Simulation summary

Within r²SCAN, orthorhombic SrMg$_{2}$MnSe$_{4}$ (Cmcm, no. 63) is found to have a T$_{MFA}$ of 270 K, a Weiss temperature of -310 K, a magnon band width of 30 meV, a spin-wave velocity along the fastest direction of 15 km/s and a spin-wave velocity along the slowest direction of 1.5 km/s.
CaMg14VO16 (P4/mmm) was studied in r²SCAN, where its T$_{MFA}$ equals 171 K, its Weiss temperature equals -169 K, its magnon band width equals 30 meV, its spin-wave velocity along the fastest direction equals 19 km/s and its spin-wave velocity along the slowest direction equals 0.14 km/s.